{"formula": "rock-salt TiC", "sg": "Fm-3m", "xc": "PBEsol", "remark": "without LO-TO splitting", "highest zone-center phonon [cm-1]": 541}
{"formula": "Al3PAsSb", "sg": "P3m1", "xc": "PBE", "remark": "doubtful", "static dielectric constant": 12.1}
{"formula": "Ba2TiO4", "sg": "I4/mmm", "xc": "PBEsol", "lowest optical phonon at the zone centre (negative if imaginary) [cm⁻¹]": -87.96, "mean electronic relative permittivity": 5.274}
{"formula": "In3GaP2As2", "sg": "P-4m2", "case": "+1.5% shear strain between [100] and [001]", "xc": "PBE", "mean distance to the nearest neighbour [Å]": 2.554, "shortest distance from P to its first shell of neighbours [Å]": 2.577, "longest distance from P to its first shell of neighbours [Å]": 2.590}
{"formula": "AuPdSn2", "sg": "P-3m1", "case": "on the lattice of AuInSn2", "xc": "PBE", "density of states within about 0.2 eV of the Fermi level [states/eV per atom]": 0.449, "mean Fermi velocity [10⁵ m/s]": 8.172}
{"formula": "Mg6S3Te2Se", "sg": "P31m", "case": "+1% biaxial strain in the (0001) plane", "xc": "PET-OMAD-S (machine-learned potential)", "energy relative to the unstrained cell [meV/atom]": 1.084, "mean in-plane stress, positive in tension [GPa]": 0.655}
{"formula": "ScAs", "sg": "Fm-3m", "case": "on the lattice of YAs", "xc": "PBE", "density of states within about 0.2 eV of the Fermi level [states/eV per atom]": 0.135, "shear modulus (Hill average) [GPa]": 33.48, "Young's modulus (Hill average) [GPa]": 77.60, "elastic constant C11 [GPa]": 74.13, "elastic constant C12 [GPa]": 19.83, "elastic constant C44 [GPa]": 38.51}
{"formula": "Fe2PtPdNi8", "sg": "P2/m", "case": "+3% biaxial strain in the (001) plane", "xc": "LDA", "calculated band gap [eV]": 0.00}
{"formula": "orthorhombic BaTiO3", "case": "+1.2% biaxial strain in the (100) plane", "xc": "SevenNet-l3i5 (machine-learned potential)", "energy relative to the unstrained cell [meV/atom]": 1.217, "mean in-plane stress, positive in tension [GPa]": 1.147}
{"formula": "Mo2Se3S", "case": "freestanding sheet", "xc": "Stillinger-Weber (force field)", "mean in-plane Young's modulus of the sheet [N/m]": 99.55}
{"formula": "Sc5InN6", "sg": "P2/m", "case": "+2.4% biaxial strain in the (001) plane, other dimensions held", "xc": "WC", "electron effective mass [m_e]": 0.27}
{"formula": "TaWTi2Si4", "sg": "Pmm2", "case": "-2% biaxial strain in the (100) plane", "xc": "PBEsol", "density of states within about 0.2 eV of the Fermi level [states/eV per atom]": 0.475, "energy relative to the unstrained cell [meV/atom]": 9.061, "mean in-plane stress, positive in tension [GPa]": -4.083}
{"formula": "InNbO4", "sg": "Cmmm", "case": "+2% biaxial strain in the (001) plane, other dimensions held", "xc": "CHGNet 0.3.0 (machine-learned potential)", "energy relative to the unstrained cell [meV/atom]": 9.573, "mean in-plane stress, positive in tension [GPa]": 5.448}
{"formula": "rock-salt LiCl", "sg": "Fm-3m", "xc": "GLLB-SC", "calculated smallest direct gap [eV]": 10.63, "experimental value": "band gap = 9.4 eV (rock salt, mostly low-temperature values)"}
{"formula": "TaNbP2", "sg": "Imm2", "case": "-0.5% biaxial strain in the (010) plane", "xc": "PBEsol", "volume [Å³/atom]": 15.5}
{"formula": "AuGaO2", "sg": "P4mm", "xc": "LDA+U", "density of states within about 0.2 eV of the Fermi level [states/eV per atom]": 0.391, "mean Fermi velocity [10⁵ m/s]": 6.430}
{"formula": "Sr2HfTiO6", "sg": "I4/m", "case": "-1% uniaxial strain along [110]", "xc": "MACE-MPA-0 (machine-learned potential)", "energy relative to the unstrained cell [meV/atom]": 1.011, "uniaxial stress, positive in tension [GPa]": -2.496}
{"formula": "Cd4S3Se", "sg": "Amm2", "case": "+3% uniaxial strain along [010]", "xc": "AM05", "volume [Å³/atom]": 25.7}
{"formula": "cubic Sb2O3", "case": "+1% biaxial strain in the (001) plane", "xc": "r2SCAN+D3(BJ)", "electron effective mass [m_e]": 0.58}
{"formula": "Gd2AsP5", "sg": "C2/m", "xc": "PBE+U", "formation energy [eV/atom]": -0.63}
{"formula": "Mo3IrO8", "sg": "R-3", "xc": "HSE06", "calculated band gap [eV]": 0.00}
{"formula": "LaAuSn", "sg": "P63mc", "case": "on the lattice of LaAuGe", "xc": "r2SCAN", "remark": "doubtful", "density of states within about 0.2 eV of the Fermi level [states/eV per atom]": 0.264}
{"formula": "SrHgPBr", "sg": "Pmm2", "xc": "PW91", "volume [Å³/atom]": 30.7}
{"formula": "rock-salt MgS", "sg": "Fm-3m", "case": "+2% biaxial strain in the (001) plane", "xc": "PBE", "electron effective mass [m_e]": 0.35}